Simulation summary

Ba2LaCu2TaO8 (P4/mmm) was studied in DFT-r2SCAN, where its modulus of rigidity equals 79 GPa and its Young modulus equals 200 GPa.

PtSnO₄ (P2/m, #10) was studied in DFT-r2SCAN, where its r2SCAN high-frequency relative permittivity equals 6.54.